First-principles data

rev-vdW-DF2 gives nitrogen adatom on a clean iridium (111) surface (coverage 0.98 per nm²) a shortest N_ads–Ir_surf bond distance of 1.95 angstrom. r2SCAN meta-GGA predicts that an O atom (bonded to 1 In, 2 Ga and 1 Zn; 3.29 Å from the defect) at interstitial H (charge -1; as a hydroxyl; nearest metals Ga at 2.6 Å, In at 2.6 Å, Ga at 2.6 Å, In at 2.7 Å and Ga at 3.1 Å) in amorphous In-Ga-Zn-O (In:Ga:Zn = 2:2:1) (remark: such values missed their lab check; a learned potential made the glass; it may ionize in a larger cell; metals trap two of the electrons, and in HSE06 such forms are almost never as stable as charge +1) has a C_Q(¹⁷O) of 3.69 MHz and an asymmetry parameter of the nuclear quadrupole interaction of 0.84. r2SCAN meta-GGA predicts that a silicon-for-aluminum substitution ($\mathrm{Si_{Al}}$) in wurtzite aluminum nitride (in its lowest form at each charge) (remark: one charge would lose its carrier to a band; not checked against measurements) has a (+/-) CTL above the VBM of 4.95 eV, a pressure coefficient of ε(+1/-1) − E$_V$ of 20 meV/GPa and a ∂(E$_{CBM}$ − ε(+1/-1))/∂P of 22 meV/GPa. transition-state theory on ωB97M-V//r2SCAN+rVV10 predicts that the reaction SiHCl(g) + H* → SiH2Cl* (insertion in a surface bond) at a surface Ge atom next to Ge on H-covered Si(001)-2×1 (2.36 nm² cell) (remark: not checked against measurements; a lower path may exist) has a log10 r (r in s⁻¹ per free site), from the gas phase at 1 Torr and 400 °C of 3.8, a log10 r (r in s⁻¹ per free site), from the gas phase at 1 Torr and 600 °C of 3.5, a log10 r (r in s⁻¹ per free site), from the gas phase at 1 Torr and 800 °C of 3.4, a log10 r (r in s⁻¹ per free site), from the gas phase at 1 Torr and 1000 °C of 3.3, a log10 of the rate constant in s⁻¹ from the adsorbed state at 400 °C of 10.4 and a log10 of the rate constant in s⁻¹ from the adsorbed state at 600 °C of 11.1.